First-principles data

[DFT-r2SCAN] cubic Ge1 Li3 in Fm-3m, cubic (remark: doubtful): DOS within ~0.2 eV of E_F = 0.323 states/eV per atom
[DFT-r2SCAN] rhombohedral Ge2 Sb1 Ta1 in R3m, rhombohedral, +1% biaxial strain in the (0001) plane: DOS within ~0.2 eV of E_F = 0.529 states/eV per atom, average band velocity magnitude at E_F = 3.590 10⁵ m/s, strain energy = 1.614 meV atom⁻¹, ⟨σ_∥⟩ (tension positive) = 1.362 GPa
[DFT-PBE] monoclinic Ag3 Ni3 Sn2 in Pm, monoclinic: DOS within ~0.2 eV of E_F = 0.552 states/eV per atom
[DFT-PBE] hexagonal LiFeO2 (lithium iron(III) oxide) in P6_3mc, hexagonal, +0.75% biaxial strain in the (0001) plane (remark: not the ground state; doubtful): DOS within ~0.2 eV of E_F = 0.580 states/eV per atom
[PBE+D3(BJ)] orthorhombic B2 Ga2 N3 P1 in Pmm2, orthorhombic, at 8 GPa: DOS within ~0.2 eV of E_F = 0.184 states/eV per atom
[DFT-PBEsol] FeB-type manganese monoboride in Pnma, orthorhombic, spins ferromagnetic: DOS within ~0.2 eV of E_F = 0.513 states/eV per atom, electron spin polarization in an energy window around E_F = 28.03 %, max. atomic spin moment m_s = 1.912 μB
[LAK] orthorhombic Fe1 Ni1 Pd1 Pt1 in Cmmm, orthorhombic, +1.5% biaxial strain in the (001) plane: DOS within ~0.2 eV of E_F = 0.699 states/eV per atom, electron spin polarization in an energy window around E_F = -57.52 %, max. atomic spin moment m_s = 3.364 μB
[MS2] cubic Pt1 Sc1 in Pm-3m, cubic, on the lattice of ScAg (remark: doubtful): DOS within ~0.2 eV of E_F = 0.540 states/eV per atom, average band velocity magnitude at E_F = 8.262 10⁵ m/s
[DFT-PBE] hcp iron in P6_3/mmc, hexagonal (remark: doubtful): DOS within ~0.2 eV of E_F = 1.279 states/eV per atom, average band velocity magnitude at E_F = 3.515 10⁵ m/s
[DFT-PBE] CsCl-type nickel monoaluminide: DOS within ~0.2 eV of E_F = 0.427 states/eV per atom, average band velocity magnitude at E_F = 7.215 10⁵ m/s
[DFT-PBE] hexagonal ordered Hf0.5Zr0.5 in P-6m2, hexagonal, at 6 GPa: DOS within ~0.2 eV of E_F = 0.885 states/eV per atom, average band velocity magnitude at E_F = 3.089 10⁵ m/s
[DFT-r2SCAN] tetragonal C2 Mo1 V1 in P4/mmm, tetragonal, on the lattice of VNbC2: DOS within ~0.2 eV of E_F = 0.599 states/eV per atom, average band velocity magnitude at E_F = 5.201 10⁵ m/s